Compound & Space group & System & Functional & Remark & Result \\
\hline
In5AlP4Sb2 & Pm, #6 & - & hybrid DFT (HSE06) & - & calculated bandgap 0.43 eV \\
Sc2WBiO8 & Cmmm, #65 & S_O defect (next to 2 Sc and 1 W), substituted fraction x = 1/16 & PBEsol+D3(BJ)-ATM & - & energy of substitution 3.52 eV \\
Au6CuInSn8 & P-3m1, #164 & - & DFT-LDA & doubtful & electronic density of states near the Fermi level (within about 0.4 eV) 0.352 states/eV per atom \\
InGaSSe & P3m1 & sheet, 1 layer & PBEsol+D3(BJ) & doubtful & IP 5.83 eV \\